Simulation summary

VTl2F4 in I4/mmm | PET-OMat-S (machine-learned potential) (remark: without LO-TO splitting) | highest Γ-point phonon frequency 437 cm-1
MgHf3O4 in Pm-3m, fixed MgHf3N4 cell | HISS (remark: without LO-TO splitting) | highest Γ-point phonon frequency 440 cm-1
ScWN3 in Pmc21 | PET-MAD-S 1.6 (machine-learned potential) (remark: without LO-TO splitting) | highest Γ-point phonon frequency 921 cm-1
GeSi4 in I-4m2, under an applied pressure of 0.5 GPa | PET-OMAD-S (machine-learned potential) (remark: without LO-TO splitting) | highest Γ-point phonon frequency 492 cm-1